According to DFT (r2SCAN), the (001) surface of ZrCo2Si2 in I4/mmm has a r2SCAN-calculated energy of nondissociative adsorption of CH4 of -0.18 eV.

At the DFT (r2SCAN) level, the (111) cubic AuCu6Rh surface in Fm-3m, No. 225 shows a r2SCAN-calculated energy of nondissociative adsorption of CH4 of -0.13 eV and a r2SCAN energy of CH4 fragments coadsorbed on neighboring sites of 0.11 eV.

According to DFT (r2SCAN), the (103) tetragonal Co2Si2Th surface in I4/mmm, No. 139 has a r2SCAN-calculated energy of nondissociative adsorption of CH4 of -0.17 eV.

At the DFT (r2SCAN) level, the (001) orthorhombic As2Ni2Tb surface in Pnma, No. 62 shows a r2SCAN-calculated energy of nondissociative adsorption of CH4 of -0.28 eV.

At the DFT (r2SCAN) level, the (112) tetragonal B2CNi2Th surface in I4/mmm, No. 139 shows a r2SCAN-calculated energy of nondissociative adsorption of CH4 of -0.25 eV and a r2SCAN energy of CH4 fragments coadsorbed on neighboring sites of 0.14 eV.